Simulation summary

Bi$_8$Te$_9$S$_3$ [Pm] / HSE06+D3(BJ) / direction-averaged hole mass m$_h$ (harmonic mean) 0.286 m0 / formation energy referenced to the Pnma phases of Bi$_2$S$_3$ and Bi$_2$Te$_3$ 33.48 meV/atom
SrB2PtO6 [R-3], +1% biaxial strain in the (11-20) plane / HSE / calculated energy gap 4.0 eV
MgCd$_3$S$_2$Se$_2$ [Fmm2] / r²SCAN / lowest zone-center optical phonon frequency (negative if imaginary) 53.20 cm^-1 / average lattice thermal conductivity at 300 K 5.719 W m-1 K-1 / orientation-averaged phonon thermal conductivity at 300 K for isotopically pure material 5.858 W m-1 K-1
ZrTi$_3$Ge$_2$ [I4mm] / HSE / formation energy -0.7 eV atom⁻¹